Task: estimate the vdW-DF3-opt2 result for monoclinic Ba4PtP (C2/c) (remark: doubtful: it includes the strain energy of another functional's geometry).
Answer: E_form -0.7 eV atom⁻¹

Q: What does r²SCAN+rVV10 give for the (001) surface plane of orthorhombic NiTi2O5 (Cmcm) (9.8-Å-thick slab) (remark: doubtful: it includes the strain energy of another functional's geometry)?
A: The surface energy σ is 1.6 J/m2.

Task: estimate the GFN1-xTB (tight binding) result for substitutional C on the S site (CS) (6-fold site) in hexagonal Nb3S4 (P63/m) (1 out of 16).
Answer: density of states within about 0.4 eV of the Fermi energy 0.977 states/eV per atom

Task: estimate the WC result for the (001) surface plane of orthorhombic Lu2Te3 (Fddd) (12.6-Å-thick slab).
Answer: EA 3.8 eV

Task: estimate the DFT (PBEsol) result for the (010) surface of TaFeGe (Pnma) (7.6 Å film).
Answer: net magnetization 0.4 μ_B/atom

Task: estimate the DFT (PBEsol) result for tetragonal ZnIn2S4 (P-42m).
Answer: electron effective mass m* 0.18 m_e

Q: What does HSE06 hybrid DFT give for a neutral N interstitial (N_i) in monoclinic Zr7C3N4 (C2/m) (42 atoms per supercell)?
A: The density of states within about 0.4 eV of the Fermi energy is 0.215 states/eV per atom.

Task: estimate the HSE06 hybrid DFT result for an isolated sheet of rhombohedral Ca2HgI4 (R-3m) (thickness 1 layer).
Answer: calculated electronic band gap 4.0 eV